DFT results

compound	space group	functional	remark	highest optical phonon frequency at Γ [1/cm]
hexagonal ordered W0.5Mo0.5Te2	P-6m2	rev-vdW-DF2	without LO-TO splitting	283